PET-MAD-S 1.6 (machine-learned potential) predicts that IrPdSi2 (No. 31) (+1.5% biaxial strain in the (001) plane) has a volume per atom of 14.7 Å3/atom.
r²SCAN gives Ru3Co2Ni (P4/mmm) a DOS within ~0.2 eV of EF of 1.093 states/eV per atom, a spin polarization around the Fermi energy of 20.91 % and a maximum site-projected spin moment of 2.128 μB.
SevenNet-0 (machine-learned potential) gives TaMoCuAl5 (P4/mmm) a C11 of 150.7 GPa, a C12 of 154.2 GPa, a C13 of 117.9 GPa, a C33 of 239.4 GPa and a C44 of 39.81 GPa.
WC gives hexagonal Mn5Si3 (remark: doubtful: it includes the strain energy of another functional's geometry) a ΔEf of -0.38 eV/atom. Measurements on it find a formation enthalpy of -231 kJ/mol (298 K).
DFT-LDA gives B2 ruthenium monosilicide (remark: doubtful) a DOS within ~0.2 eV of EF of 0.139 states/eV per atom.
GGA-PBE gives In4P2AsSb (No. 160) a ΔEf of -0.17 eV/atom.
GGA-PBEsol predicts that LaYFe2O6 (No. 164) (remark: not the ground state) has a DOS within ~0.2 eV of EF of 0.485 states/eV per atom, a spin polarization around the Fermi energy of 12.57 % and a maximum site-projected spin moment of 2.998 μB.
vdW-DF-cx predicts that InNi2Sb (No. 187) has a DOS within ~0.2 eV of EF of 0.542 states/eV per atom and a Fermi velocity averaged over the Fermi surface of 6.219 10⁵ m/s.